First-principles data

CdMg3SeTeS2 in Pmm2 by PBEsol -> calculated E_g 1.38 eV
ordered Hf0.25Ti0.75Si2 in No. 21, point defect Hf(Ti)× (site 1 of 2), 24-atom cell by LDA -> electronic DOS in a window of about ±0.4 eV centered on the Fermi energy 0.329 states/eV per atom
Ge7C in No. 215, point defect Si(C), 1 in 4 by PBEsol -> lattice parameter a 5.470 angstrom, average distance from the impurity site to the 4 nearest atoms 2.462 angstrom, lattice volume change on a per-atom basis 3.076 %
Zr3Si3N8 in No. 146, point defect O(N) (next to 3 Si), 1 in 16 by PBEsol -> lattice parameter a 9.250 angstrom, c 6.719 angstrom, average distance from the impurity site to the 3 nearest atoms 1.894 angstrom, lattice volume change on a per-atom basis 1.680 %
BeMg3O4 in No. 8 by r2SCAN -> calculated E_g 4.42 eV
ordered Zr0.5Ti0.5Si in No. 11, point defect V(Zr)×, 32-atom cell by LDA -> electronic DOS in a window of about ±0.4 eV centered on the Fermi energy 0.454 states/eV per atom
Sn2Bi2Au3Pt in No. 156 by PET-MAD-S 1.6 (machine-learned potential) -> average volume per atom 23.8 Å^3/atom
HfSeTe, As substituting for Te in a sheet, 8.33% As by PBEsol -> thickness excluding van der Waals radii 3.396 angstrom, average distance from the impurity site to the 3 nearest atoms 2.621 angstrom, relative change in area per atom -0.383 %
ordered Hf0.5Ti0.5O2 (001) in No. 13, 10.2 Å film by r2SCAN+D3(BJ)-ATM -> E_vac − E_CBM 3.91 eV
Al2Ru (110) in No. 139, 17.8 Å film by LDA (remark: doubtful: it includes the strain energy of another functional's geometry) -> surface energy γ 2.17 J m-2
WMoS4 in P-6m2, neutral Mo vacancy, 24-atom cell by rev-vdW-DF2 -> avg. 1NN radial relaxation around the defect (+ outward, − inward) -0.007 angstrom, maximum change in position of a host atom 0.034 angstrom
Ag3Li in No. 139 by PBEsol -> electronic DOS in a window of about ±0.2 eV centered on the Fermi energy 0.289 states/eV per atom, average v_F 10.79 10⁵ m/s